Computed values

When rhombohedral ZnS2C2Se6F6 in R-3 (2 GPa) is calculated with r2SCAN+D3(BJ), the change in cell volume is -9.434 %.
When monoclinic Ca2RhZnO6 in C2/m (10 GPa) is calculated with r2SCAN meta-GGA, the change in cell volume is -5.736 %.
When hexagonal YNi4B in P6/mmm (10 GPa) is calculated with r2SCAN meta-GGA, the change in cell volume is -5.051 %.
When tetragonal In2GaTe2S in P4mm (2 GPa) is calculated with r2SCAN+D3(BJ), the change in cell volume is -5.684 %.